Calculated properties

crystal & space group & system & method & remark & result \\
\hline
AlHf2B6 & P6/mmm & (10-10) face, 18.5 Å thick film & DFT-r2SCAN & - & density of states within about 0.2 eV of the Fermi level 0.233 states/eV per atom \\
WTa3 & R-3m & (0001) face, 3.8 Å thick film & DFT-HSE06 & - & density of states within about 0.2 eV of the Fermi level 0.585 states/eV per atom \\
Ni2Ti6N & C2/m & (100) face, 15.1 Å thick film & SevenNet-0 (machine-learned potential) & - & surface energy 1.8 J/m² \\
Sc5TiAs6 & C2/m & neutral As vacancy (site 1 of 2), 36-atom cell & DFT-r2SCAN & - & density of states within about 0.4 eV of the Fermi level 0.365 states/eV per atom \\
Al3CuPt4Sr2 & P-4m2 & Li(Cu), substituted fraction x = 1/4 & DFT-HSE06 & - & density of states within about 0.4 eV of the Fermi level 0.374 states/eV per atom \\
Al3In5P7Sb & Pm & N(P) (site 7 of 7), substituted fraction x = 1/14 & DFT-r2SCAN & - & calculated gap between filled and empty levels 0.000 eV \\
Mg2CdSe2Te & Cm & Hg substituting for Cd, 1 in 6 & DFT (LDA) & doubtful: it includes the strain energy of another functional's geometry & substitution energy 0.6 eV \\
GaAlBi2 & R3m & - & N12 & doubtful: it includes the strain energy of another functional's geometry & formation energy 0.2 eV per atom \\